PBEsol gives the band of the twist of CH2 bonded to C and N (mixed with the rock of CH3 bonded to C; the lower in wavenumber of 2 such; one mode per cell) at the reacting site after the step O-H* + Hf(NEtMe)4 → O-Hf(NEtMe)3* + HNEtMe on Si(100)-(2×1), with one OH and one H on each dimer, and every OH on the same side of the row (1.2 nm² cell) (remark: the product may have lower forms) a harmonic frequency of 1238 1/cm. r2SCAN+rVV10 predicts that the band of the C-H stretch of CH2 bonded to C and N (the lower in wavenumber of 2 such; one mode per cell) at the reacting site before the step O-H* + O-Hf(NEtMe)3* → (O)2Hf(NEtMe)2* + HNEtMe (earlier: Hf(NEtMe)4 binds at O-H and loses NEtMe as HNEtMe) on amorphous SiO2 surface model (OH coverage = 4.1 nm⁻²) (1.5 nm² per periodic cell) (remark: such values missed their lab check in r2SCAN+rVV10; one small patch, and a learned potential made the glass) has a harmonic frequency of 2937 1/cm, an anharmonic vibrational frequency in the Morse approximation of 2799 1/cm and a ν̃_harm with H replaced by ²H of 2141 1/cm.